Calculated properties

We ran DFT (r2SCAN) on BaSrAgBi (F4̄3m) (at 2 gigapascals) and found that its computed minimum direct band gap is 0.723 eV.
We ran DFT (PBEsol) on full-Heusler TiCo₂Ge and found that its mean atomic volume is 12.0 Å³/atom.
We ran DFT (LDA) on TiPdGe (P63/mmc) (remark: doubtful: it includes the strain energy of another functional's geometry) and found that its E_form is -0.68 eV atom⁻¹.
When Pt₅Pb (Cmmm) (in the Pt₅Ga lattice) is calculated with WC, the D(E) averaged from about 0.2 eV below to about 0.2 eV above EF is 0.861 states/eV per atom.
We ran PET-MAD-S 1.6 (machine-learned potential) on Na2HgSnCl6 (R3) and found that its mean atomic volume is 26.6 Å³/atom.
We ran DFT (PBEsol) on ordered ZnS₀.₆₂₅Te₀.₃₇₅ (P3m1) (remark: without LO-TO splitting) and found that its maximum zone-center phonon frequency (no LO-TO splitting) is 330 cm-1.
We ran RPA@r²SCAN on La₂InGaO₆ (R3̄) and found that its E_form is -2.84 eV atom⁻¹.
We ran DFT (LDA) on ordered InAs₀.₈Sb₀.₂ (R3m) (uniaxial strain ε = +0.75% along [112̄0]) and found that its computed band gap is 0.00 eV.